Compound	Space group	Method	Result
tungsten dioxydiiodide (WO2I2)	P4/mmm, No. 123	r2SCAN+rVV10	mean Bader basin volume V_Bader of W 10.8 Å3; mean Bader basin volume V_Bader of O 14.0 Å3; mean Bader basin volume V_Bader of I 45.2 Å3
(NH4)2MoF6	P-3m1, No. 164	r2SCAN+U+rVV10 shifted to the HSE06 gap	refractive index extrapolated to infinite wavelength 1.57; electronic contribution to the dielectric constant 2.48; optical constant n at 589 nm 1.59; long-wavelength birefringence 0.005; birefringence at a wavelength of 589 nm 0.011; direct optical absorption onset E_onset at 1 μm⁻¹ 5.39 eV
La5BiSb4	R-3m	r2SCAN+rVV10	450 nm reflectance 38 %; 550 nm reflectance 37 %; 633 nm reflectance 36 %; 650 nm reflectance 35 %
Ba2CoMnAl2F14	C2/c, No. 15	r2SCAN+U	calculated Eg 4.02 eV
LiCrSnS4	Imma	r2SCAN	Cr 3d PDOS per atom integrated over occupied states 4.6; Cr 3d-band center vs. VBM (occupied states) -1.66 eV; Sn 5s PDOS per atom integrated over occupied states 1.2; Sn 5s-band center vs. VBM (occupied states) -7.60 eV; Sn 5p PDOS per atom integrated over occupied states 1.9; S 3p PDOS per atom integrated over occupied states 4.7
U3Rh3Sb4	I-43d, No. 220	r2SCAN	nearest-neighbour Rh–Sb distance 2.70 Å; nearest-neighbour U–Rh distance 2.96 Å
PbIrCl6	P-1, No. 2	HSE06	calculated Eg 1.07 eV
Fe(TeO3)F	P21/c	r2SCAN+U	iron electric field gradient (Vzz) -1.95 ×10²¹ V/m²; ηQ(Fe) 0.45; tellurium electric field gradient (Vzz) -45.6 ×10²¹ V/m²; ηQ(Te) 0.22; fluorine electric field gradient (Vzz) 5.59 ×10²¹ V/m²; ηQ(F) 0.81
BaIn	Cmmm	r2SCAN	Ba 5p PDOS per atom integrated over occupied states 6.0; barycentre of the filled part of the Ba 5p band referenced to the Fermi energy -14.09 eV; In 5s PDOS per atom integrated over occupied states 1.6; barycentre of the filled part of the In 5s band referenced to the Fermi energy -4.97 eV; In 5p PDOS per atom integrated over occupied states 2.7; barycentre of the filled part of the In 5p band referenced to the Fermi energy -1.13 eV
Y4ZnSb	F-43m, No. 216	r2SCAN	atomic volume 28.0 Å³/atom
Pt2SnBi2	P2_1/m, No. 11	r2SCAN+rVV10	Re(ε) at 633 nm -6.7; ε″(633 nm) 24
Zr2ZnGa2	Fdd2, No. 43	r2SCAN	free-carrier plasma energy without interband screening 3.49 eV; lowest principal unscreened plasma frequency 2.89 eV; position of the lowest plasmon resonance 15.78 eV; fraction of incident sunlight absorbed by an opaque specimen 47 %; visible light transmission (VLT) through a 10 nm film 28 %; bandwidth of hyperbolic dispersion 0.00 eV
germanium telluride (GeTe)	Pnma, No. 62	r2SCAN+rVV10	germanium electric field gradient (Vzz) -5.32 ×10²¹ V/m²; ηQ(Ge) 0.12; absolute value of eQV_zz/h at the germanium nucleus 25.2 MHz; Ge NQR frequency ν_NQR (highest line) 4.20 MHz; tellurium electric field gradient (Vzz) -14.9 ×10²¹ V/m²; ηQ(Te) 0.03
Pd5PtSb2	Pbam	r2SCAN	Sb 5p PDOS per atom integrated over occupied states 3.1; barycentre of the filled part of the Sb 5p band referenced to the Fermi energy -5.18 eV
Y2Pd3CuSi4	P-4m2, No. 115	r2SCAN	bandwidth of hyperbolic dispersion 0.00 eV; interband ε2 averaged over 800–2500 nm 27
YPt4Al	Cmmm, No. 65	r2SCAN	D(EF) 0.30 per eV per atom
Tl2Ti(BO3)2	R-3m	r2SCAN+rVV10	electron eff. mass (ab plane) 1.2 m₀; me* along c 26 m₀
Ti5CuSb3	P63/mcm	r2SCAN	450 nm reflectance 39 %; 550 nm reflectance 47 %; 633 nm reflectance 53 %; 650 nm reflectance 54 %
La2Pd3Ag	Pnma, No. 62	r2SCAN	average La Bader charge 1.50 e; average Pd Bader charge -0.88 e; average Ag Bader charge -0.35 e
Hf2MnAl3	P63/mmc	r2SCAN	stiffness matrix element C11 256 GPa; stiffness matrix element C12 46.4 GPa; stiffness matrix element C13 59.0 GPa; stiffness matrix element C33 248 GPa; stiffness matrix element C44 100 GPa
WFe2Be	Fm-3m	r2SCAN	D(EF) 0.34 per eV per atom
Mg3Ag2Zn	P4/mmm, No. 123	r2SCAN	plasma frequency 7.69 eV; √⟨v_F²⟩ 12.2 ×10⁵ m/s; ρλ 10.6 ×10⁻¹⁶ Ω m²; min. plasma freq. 7.30 eV; maximum plasma frequency 7.87 eV; product of bulk resistivity and mean free path (ρ0λ) along the optimal axis 10.1 ×10⁻¹⁶ Ω m²
BaScF5	Immm, No. 71	r2SCAN	atomic volume 19.4 Å³/atom
Ag2P2O7	C2/c, No. 15	r2SCAN	effective density of states in the valence band at 300 K 1.7e+20 per cm³; separation of the two highest valence bands in the VBM spin channel 0.11 eV; energy distance to the opposite-spin VBM 0.06 eV